Computed values

formula & symmetry & system & method & remark & result \\
\hline
GaAs (gallium monoarsenide) & - & C interstitial, charge 0, spin 1, about Cs symmetry, nucleus: As with 1 C at 1.84 Å and 2 Ga at 2.41 Å, 1.84 Å from the atom with the most spin & DD-PBE0 on HSE06 geometries & - & C_Q(⁷⁵As) 76.4 MHz; integrated spin magnetization in the atom's Voronoi volume 0.607 electrons \\
beta-Ga2O3 & C2/m & Na on Ga's site, charge -1, spin 1/2, on the Ga site with 6 O at a mean 2.00 Å, about C1 symmetry, nucleus: O with 2 Ga at 1.77 to 1.78 Å and 1 Na at 2.11 Å, 3.18 Å from the atom with the most spin & r²SCAN on HSE06 geometries & the sign means little, as η is near 1 & C_Q(¹⁷O) -4.81 MHz \\
gas-phase reaction TaCl4(NMe2) → TaCl3(NMe2) + Cl & - & - & a collision-limit estimate on ωB97M(2)//PBE0-D3(BJ) & not checked against measurements & upper limit of log10 k∞ (k∞ in s⁻¹) at 200 °C -23.6; upper limit of log10 k∞ (k∞ in s⁻¹) at 300 °C -16.6; upper limit of log10 k∞ (k∞ in s⁻¹) at 400 °C -11.6 \\
bare W(110) & - & MoCl5 adsorbed on a full inhibitor layer of C6H6 (bound by C6H6 → C6H5* + ½ H2; 2.7 per nm²), less one molecule per cell,, 1.48 nm² cell & rev-vdW-DF2//r²SCAN+rVV10 & not checked against measurements; its electronic state is in doubt & molecular ΔE_ads (negative for binding) -5.43 eV \\
amorphous InGaZnO4 with a low mass density of 5.24 g cm⁻³ & - & O atom (bonded to 3 In; 3.35 Å from the defect) at interstitial H (charge +1; as a hydroxyl; nearest metals In at 2.6 Å, In at 2.6 Å, In at 2.9 Å, Ga at 3.1 Å and In at 3.1 Å) & DFT (r2SCAN) & not checked against measurements; a learned potential made the glass; without the cell's charged background, about 0.2 eV higher per unit of positive charge; with the core hole its sign may differ & initial-state oxygen 1s core-electron binding energy minus its mean value in the film without defects 0.22 eV; defect-induced initial-state shift in the O 1s binding energy of the same atom 0.09 eV \\
self-trapped holes (peroxide, charge state +2) in amorphous Ga-Zn-O (Ga:Zn = 1:1) & - & within a few Å of an O site at the valence band maximum, originally coordinated to three Zn atoms at 1.84, 1.85 and 1.94 Å, Fermi level at the CBM, referenced to the defect-free film & hybrid DFT (HSE06) & a learned potential made the glass; not checked against measurements, and a related check on crystals missed; one site in one model & defect formation energy E^f[X^q] for q = +2 4.88 eV \\
a-Al2O3 slab with 7.2 surface OH per nm² & - & MoO2Cl2 adsorbed on a full inhibitor layer of bis(dimethylamino)dimethylsilane (bound by SiMe2(NMe2)2 + H* → SiC4H12N* + C2H7N; 1.8 per nm²), less one molecule per cell,, 1.11 nm² periodic slab model & r²SCAN+rVV10 & one patch of a glass that a learned potential made; the slab has a lower form & shortest Cl–H distance between the molecule and the surface (Cl in the molecule, H in the surface) 2.38 Å; shortest O–H distance between the molecule and the surface (O in the molecule, H in the surface) 2.00 Å; shortest Mo–O distance between the molecule and the surface (Mo in the molecule, O in the surface) 2.15 Å; elevation of the precursor's Mo above the highest non-hydrogen atom of the undisturbed layer -0.3 Å; Bader charge of the adsorbate -0.15 e \\
MgAl2O4 (amorphous) & - & reaction Al-O + H2O → Al-OH + H-O of one molecule with one Al-O bond, single reaction site picked for a low TS: breaking bond 1.83 Å, first shell of attacked Al 4 O, first shell of leaving O 3 Al, angles to the bond at leaving atom 112° and 131° & transition-state theory on r²SCAN+rVV10 & not checked against measurements; a learned potential made the glass; other bonds change too; no tunnelling or back reaction & common logarithm of the preexponential factor A in s⁻¹ (T = 25 °C, zero-point contribution included) 13.8; common logarithm of the preexponential factor A in s⁻¹ (T = 400 °C, zero-point contribution included) 13.4; common logarithm of the preexponential factor A in s⁻¹ (T = 900 °C, zero-point contribution included) 13.3 \\